Formula & Space group & Theory & Remark & Highest Γ-point phonon frequency [cm⁻¹] \\
\hline
YGaO₂S & P4mm & PBEsol & without LO-TO splitting & 555 \\
ordered Sc₀.₄In₀.₄Al₀.₂N & R3m & PBEsol0 & without LO-TO splitting & 711 \\